Computed values

Calculations on trigonal MnS₅Zn₄ [P3m1] (under biaxial strain of -1.6% in the (112̄0) plane) with PBEsol yield a magnetic moment of 0.5 Bohr magnetons per atom.
With r²SCAN, we obtain for Co2NiCu [Pmm2] (-1.2% biaxial strain in the (001) plane) a magnetic moment of 1.1 Bohr magnetons per atom.
With PBE+D3(BJ), we obtain for trigonal ReS₃SeW [P3m1] a magnetic moment of 0.1 Bohr magnetons per atom.
With optB86b-vdW, we obtain for a two-dimensional structure of VOCl (vanadium(III) oxychloride) a magnetic moment of 0.7 Bohr magnetons per atom.
Calculations on MoPI [P-6m2] with LDA yield a magnetic moment of 0.3 Bohr magnetons per atom.
Calculations on cubic Fe₃NV [Pm3̄m] with PBEsol (remark: doubtful) yield a magnetic moment of 0.4 Bohr magnetons per atom.
Calculations on cubic Ba₂CrO₆Re [Fm3̄m] with LDA (VWN) (remark: doubtful) yield a magnetic moment of 0.1 Bohr magnetons per atom.
With optB88-vdW, we obtain for Fe2Co2N [P4/mmm] a magnetic moment of 1.5 Bohr magnetons per atom.
With r²SCAN, we obtain for SrMnBi2 [I-4m2] a magnetic moment of 0.0 Bohr magnetons per atom.
With HSEsol, we obtain for SrMnSbF [P4/nmm] (+1.5% biaxial strain in the (001) plane) a magnetic moment of 0.0 Bohr magnetons per atom.
Calculations on monoclinic MnO₈P₂W [P2₁/m] with r²SCAN yield a magnetic moment of 0.2 Bohr magnetons per atom.
Calculations on a sheet of ReSSe (on the lattice of WSSe) with WC yield a magnetic moment of 0.0 Bohr magnetons per atom.
With PBEsol, we obtain for Co4AgPdSn2 [R3m] a magnetic moment of 0.7 Bohr magnetons per atom.
Calculations on CoAuAgPb [R-3m] (at 5 GPa) with PBE yield a magnetic moment of 0.3 Bohr magnetons per atom.
Calculations on CdMn3Te4 [P-3m1] (spins ferromagnetic) with vdW-DF-C09 yield a magnetic moment of 1.6 Bohr magnetons per atom.
With LDA, we obtain for a two-dimensional structure of BiMn₂PS₆ a magnetic moment of 0.7 Bohr magnetons per atom.